DFT results

Crystal	Symmetry	Case	Functional	Remark	Surface energy σ [J/m^2]
KTaN2	I-42d	(110) surface, 6.1 Å film	HSE06 hybrid DFT	-	1.8
Pt2Ni3Sn4	P3m1	(11-20) surface, 8.3 Å film	HSE06 hybrid DFT	doubtful: it includes the strain energy of another functional's geometry	1.2
Ba2Cu2BiS5	C2/m	(010) surface, 4.0 Å film	GGA-PBEsol	-	0.4
Hf2MnIn	P4/mmm, tetragonal	(110)-oriented surface, 4.4 Å film	PET-OMat-S (machine-learned potential)	-	1.4
In8Sn	I4/mmm, tetragonal	(001)-oriented surface, 5.0 Å film	SevenNet-l3i5 (machine-learned potential)	-	0.3
LaYGeSe	R3m	(11-20) surface, 4.2 Å film	DFT-LDA	doubtful: it includes the strain energy of another functional's geometry	1.1
Mg2Au3Bi	P4/mmm, tetragonal	(101)-oriented surface, 12.7 Å film	OFR2	doubtful: it includes the strain energy of another functional's geometry	0.9
LaAu2ZnAl2	P-3m1, trigonal	(11-20)-oriented surface, 6.6 Å film	HSE06 hybrid DFT	doubtful: it includes the strain energy of another functional's geometry	1.1
TaPd3	Pmmn, orthorhombic	(100)-oriented surface, 9.1 Å film	PET-OMAD-S (machine-learned potential)	-	1.9
ScInS2	P63/mmc	(11-20) surface, 9.2 Å film	r²SCAN+SOC	doubtful: it includes the strain energy of another functional's geometry	0.6
K2NaTiOF5	I4mm, tetragonal	(100)-oriented surface, 5.9 Å film	HSE12s	doubtful: it includes the strain energy of another functional's geometry	0.4
Ta5Fe	P4/mmm, tetragonal	(110)-oriented surface, 9.0 Å film	GGA-PBEsol	-	2.7
Rb2PdP2	Cmcm, orthorhombic	(100)-oriented surface, 13.0 Å film	GGA-PBEsol	-	0.3
SrLaPt2As2	P-3m1, trigonal	(11-20)-oriented surface, 8.6 Å film	GGA-PBEsol	-	1.2
Sc3Ru2Ni	P4/mmm, tetragonal	(110)-oriented surface, 6.7 Å film	GGA-PBEsol	-	2.1
TaFeGe	P-62m, hexagonal	(10-10)-oriented surface, 5.4 Å film	r2SCAN meta-GGA	doubtful	2.1
Cd2STe	Pmn21	(100) surface, 6.5 Å film	Stillinger-Weber (force field)	-	0.7
CsCo2S2	I4/mmm, tetragonal	(100)-oriented surface, 5.6 Å film	TM	doubtful: it includes the strain energy of another functional's geometry	0.8
YSc2CuAl3Ge2	Amm2, orthorhombic	(010)-oriented surface, 5.9 Å film	PET-MAD-S 1.6 (machine-learned potential)	-	1.4
Rh2B	Pnnm, orthorhombic	(001)-oriented surface, 7.9 Å film	HISS+SOC	doubtful: it includes the strain energy of another functional's geometry	2.7
V2AuS4	Imm2, orthorhombic	(110)-oriented surface, 15.3 Å film	HSE12s	doubtful: it includes the strain energy of another functional's geometry	0.7
NbW4Mo	Amm2, orthorhombic	(010)-oriented surface, 7.9 Å film	PET-MAD-S 1.6 (machine-learned potential)	-	3.8
Cu2Al	P-3m1, trigonal	(10-10)-oriented surface, 3.6 Å film	PET-MAD-S 1.6 (machine-learned potential)	-	1.8
InTeS	P21/c, monoclinic	(010)-oriented surface, 10.4 Å film	GGA-PBEsol	-	0.2